Simulation summary

DFT (r2SCAN) run on Ag3Ga in Pm-3m, Si substituting for Ga, 1 in 8 (remark: doubtful) finished: substitutional energy = 0.77 eV
revPBE run on ordered Si0.5Ge0.5 in P-6m2, point defect Ga_Si (next to 4 Si), 1 in 36 (remark: doubtful: it includes the strain energy of another functional's geometry) finished: substitutional energy = 0.12 eV
BLYP run on Al2InMgSi2 in Pmn2_1, point defect Sn_Si (next to 4 Al, 2 In and 3 Mg), 1 in 8 (remark: doubtful: it includes the strain energy of another functional's geometry) finished: substitutional energy = 0.19 eV
SevenNet-0 (machine-learned potential) run on ScAl5N6 in Cm, Si substituting for N (site 5 of 6), 1 in 18 finished: substitutional energy = 5.69 eV
DFT-PBE run on ordered ZnTe0.25Se0.75 in P-43m, point defect In_Zn, 1 in 16 finished: substitutional energy = 1.24 eV
MACE-MPA-0 (machine-learned potential) run on rock-salt AgCl in Fm-3m, Mn substituting for Ag, 1 in 16 finished: substitutional energy = -0.99 eV
optB88-vdW run on ordered HfSe0.75Te1.25 in P3m1, point defect Sb_Te (site 1 of 5), 1 in 15 finished: substitutional energy = 1.47 eV
PBE+D3(BJ) run on 2H-molybdenum disulfide in P6_3/mmc, point defect Br_S, under +0.75% of biaxial strain in the (0001) plane, 1 in 16 finished: substitutional energy = 1.52 eV
DFT-PBE run on CaF2-type cobalt disilicide, point defect Pt_Co, 1 in 8 (remark: doubtful: it includes the strain energy of another functional's geometry) finished: substitutional energy = 0.11 eV
MS2 run on sinoite (disilicon dinitride oxide), point defect B_Si, 1 in 12 (remark: doubtful: it includes the strain energy of another functional's geometry) finished: substitutional energy = 3.09 eV
DFT-PBEsol run on AlIn5N6 in P3m1, point defect S_N (site 6 of 6), 1 in 18 (remark: doubtful) finished: substitutional energy = -0.05 eV
DFT-PBE run on LiKTe in P4/nmm, point defect I_Te, under -1% of biaxial strain in the (001) plane, 1 in 8 finished: substitutional energy = 1.28 eV
PW91 run on MgSrCa2Si2 in P2_1/c, point defect Ti_Ca (8-fold site), 1 in 8 (remark: doubtful: it includes the strain energy of another functional's geometry) finished: substitutional energy = 1.50 eV
DFT (LDA) run on PtHfSi in Pnma, point defect Ag_Pt, 1 in 8 (remark: doubtful: it includes the strain energy of another functional's geometry) finished: substitutional energy = 2.21 eV
optB88-vdW run on ordered MoS0.5SeTe0.5 in P3m1, point defect Sb_Te, 1 in 4 (remark: doubtful: it includes the strain energy of another functional's geometry) finished: substitutional energy = 0.81 eV
MACE-MPA-0 (machine-learned potential) run on ordered Ga0.5Al0.5 in R-3m, point defect In_Al, 1 in 16 finished: substitutional energy = 0.36 eV